Computed values

According to the Bethe-Salpeter equation for an X-ray absorption spectrum (on r2SCAN's bands), monoclinic potassium tetratitanate (K2Ti4O9) in C2/m (remark: at one of O's 9 sites) has a cross-section at the first peak of the O K edge by the Bethe-Salpeter equation of 1.60 Mb.

According to r2SCAN with the gap of G0W0@r2SCAN, with independent particles, monoclinic Ti3PbO7 in P21/m (gap: G0W0, wavelength: 532, pitch: 239, height: 266) has a film's refractive index n at 532 nm of 2.36 and a film's extinction coefficient k at 532 nm of 0.00.

According to r²SCAN, the (100) surface of Fe2Co3Al in Cmmm has a work function of 4.89 eV.

At the r2SCAN+rVV10 level, cubic Ni3GeH in Pm-3m shows a density of 9.01 g/cm³, an energy above competing phases of 21 meV/atom, a cohesive energy of 4.43 eV/atom and a states at Fermi level of 0.72 per eV per atom.

At the r2SCAN, from the optical spectrum level, tetragonal Ga2Cr in P4/mmm shows a plasma energy of the free electrons of 3.28 eV.

At the the Boltzmann equation for a metal (r2SCAN, scaled by Ziman's formula, with PBEsol's spin-orbit correction) level, tetragonal Mo2Ta in I4/mmm shows a phonon-limited resistivity at 77 K by Ziman's formula in r2SCAN, with any correction for spin-orbit coupling of 0.52 μΩ cm.

According to HSE06+D3, rhombohedral Ho2GeBr2 in R-3m has a volume of 27.1 Å³ per atom.

According to Boltzmann equation in PBEsol, tetragonal AuCdCuSiTe4 in I-4 (temperature: 300) (remark: without scattering by electrons) has a mean lattice thermal conductivity at 300 K by the Boltzmann equation in PBEsol of 0.99 W/(m K), a lattice thermal conductivity in its worst direction at 300 K by the Boltzmann equation in PBEsol of 0.82 W/(m K) and a ratio of the best direction's lattice thermal conductivity to the worst's at 300 K by the Boltzmann equation in PBEsol of 1.31.

According to r²SCAN, Mg2Si in Pnma has a magnetic moment of 0.00 μB per atom.

At the r2SCAN+rVV10 level, tetragonal InCuSiSe4 in I-4 shows a calculated band gap of 1.45 eV.

Experimentally, Al3Ba3P5 (R-3c) has a density of 3.624 g/cm³ (rhombohedral, 200 K, X-ray density). According to r2SCAN+rVV10, rhombohedral Al3Ba3P5 in R-3c has a density of 3.62 g/cm³, an energy above competing phases of -13 meV/atom and a cohesive energy of 4.36 eV/atom.

At the PBEsol, on the structure from r2SCAN+U, of the electrons alone, at long wavelengths level, tetragonal MnCa4O5 in I4/m shows a refractive index in PBEsol of 2.089 and a birefringence in PBEsol of 0.065.

According to Boltzmann equation in r2SCAN+rVV10, monoclinic Zn3Te2Se in Cc has a share of the lattice thermal conductivity that is tunnelling between modes at 300 K by the Boltzmann equation in r2SCAN of 2.00 %, a ratio of the best direction's lattice thermal conductivity to the worst's at 300 K by the Boltzmann equation in r2SCAN of 1.14, a lattice thermal conductivity in its worst direction at 300 K by the Boltzmann equation in r2SCAN of 10.03 W/(m K), a mean width of the phonons, as a share of their frequency, at 300 K by the Boltzmann equation in r2SCAN of 0.90 % and a mean lattice thermal conductivity at 300 K by the Boltzmann equation in r2SCAN of 10.76 W/(m K).

According to r2SCAN+rVV10, orthorhombic CdBaGeSe4 in Ama2 has an electrons' distance to the next band at their edge of 0.93 eV, a holes' least distance to the next band, among the states near their edge of 0.03 eV, a hole mass in the lightest direction of 0.63 mₑ, a hole mass in the heaviest direction of 1.26 mₑ, a distance from the holes' edge to the other spin's of 0.00 eV and a holes' distance to the next band at their edge of 0.13 eV.

At the r²SCAN level, a (010) slab of CrB-type PtHf shows a surface energy of 1.85 J/m².

According to r2SCAN, from the optical spectrum, cubic Mn2ZnTe4 in Fd-3m has a plasma energy of the free electrons of 2.35 eV.

At the r2SCAN+rVV10 level, cubic In3SbTe3 in I4132 shows a bulk modulus of 38 GPa.

According to r²SCAN, a (10-11) slab of rhombohedral cadmium aluminate (CdAl2O4) in R-3 (remark: perhaps lowered by a distortion) has a surface energy of 1.44 J/m².

At the r2SCAN+rVV10 level, BaAu3Sn4 in P4/mmm shows a density of 9.82 g/cm³, an energy above competing phases of 37 meV/atom, a cohesive energy of 3.81 eV/atom and a states at Fermi level of 0.36 per eV per atom.

According to r²SCAN, trigonal MgCa2BaSi2O8 in P-3 has a lattice thermal conductivity along a at 300 K by the Boltzmann equation in r2SCAN of 3.20 W/(m K), a lattice thermal conductivity along b at 300 K by the Boltzmann equation in r2SCAN of 3.20 W/(m K), a lattice thermal conductivity along c at 300 K by the Boltzmann equation in r2SCAN of 3.80 W/(m K), a free path beyond which half of the heat is carried at 300 K by the Boltzmann equation in r2SCAN of 12.9 nm, a mean lattice thermal conductivity with one isotope of each element at 300 K by the Boltzmann equation in r2SCAN of 3.43 W/(m K) and a share of the heat-carrying phonons' scattering that is by four-phonon collisions at 300 K by the Boltzmann equation in r2SCAN of 12.6 %.

According to QSGW, In5SnSb3Te in P1 has a calculated band gap of 0.29 eV.

At the r²SCAN level, wolframite indium tantalate shows a lattice thermal conductivity in its best direction at 300 K by the Boltzmann equation in r2SCAN of 16.04 W/(m K).

According to Eliashberg theory (on r2SCAN's linear response, with PBEsol's spin-orbit correction), cubic Ir6Ta2B in Fm-3m has a Sommerfeld coefficient γ in r2SCAN, with any correction for spin-orbit coupling of 14.06 mJ/(mol K²), a superconducting temperature by anisotropic Eliashberg theory in r2SCAN, with any correction for spin-orbit coupling of 0.4 K, an electron-phonon coupling λ in r2SCAN, with any correction for spin-orbit coupling of 0.42, a superconducting temperature by isotropic Eliashberg theory in r2SCAN, with any correction for spin-orbit coupling of 0.4 K, a London penetration depth without defects in r2SCAN, with any correction for spin-orbit coupling of 64 nm and a coherence length without defects in r2SCAN, with any correction for spin-orbit coupling of 1030 nm.

According to r2SCAN+rVV10, monoclinic La2OSe2 in P21/c has a bulk modulus of 76 GPa.

At the HSE06 level, monoclinic Sn2Te5 in C2/m shows a calculated band gap of 0.77 eV.

At the r²SCAN level, Heusler GaTaNi2 shows a shear modulus of 51 GPa and a Young's modulus of 142 GPa.

According to r²SCAN, orthorhombic Ta2CaN4 in Ama2 has a density of 9.05 g/cm³, an energy above competing phases of -35 meV/atom and a cohesive energy of 6.70 eV/atom.

At the r2SCAN+rVV10 level, tetragonal beryllium diphosphide (BeP2) in I41/amd shows a shear modulus of 78 GPa and a Young's modulus of 186 GPa.

According to HSE06, monoclinic HgAg2GeTe3S in Cm has a least vertical distance from the electrons' band to the next, near its edge, in HSE06, up to 5 eV of 1.22 eV.

At the r²SCAN level, Tb7RhBr12 in R-3 shows a lattice thermal conductivity along a at 300 K by the Boltzmann equation in r2SCAN of 0.57 W/(m K), a lattice thermal conductivity along b at 300 K by the Boltzmann equation in r2SCAN of 0.57 W/(m K), a lattice thermal conductivity along c at 300 K by the Boltzmann equation in r2SCAN of 0.58 W/(m K), a free path beyond which half of the heat is carried at 300 K by the Boltzmann equation in r2SCAN of 22.5 nm, a mean lattice thermal conductivity with one isotope of each element at 300 K by the Boltzmann equation in r2SCAN of 0.57 W/(m K) and a share of the heat-carrying phonons' scattering that is by four-phonon collisions at 300 K by the Boltzmann equation in r2SCAN of 11.0 %.

According to r²SCAN, rhombohedral Bi6IO12 in R-3 has a depth of absorption at 30.4 nm by TDDFT of 17.6 nm, a depth of absorption at 58.4 nm by TDDFT of 13.5 nm, a reflectance at 30.4 nm by TDDFT of 0.49 %, a reflectance at 58.4 nm by TDDFT of 6.5 % and a depth of absorption at 30.4 nm over that at 58.4 nm of 1.31.

At the r²SCAN level, orthorhombic MnErSi in Pnma shows a shear modulus of 61 GPa and a Young's modulus of 148 GPa.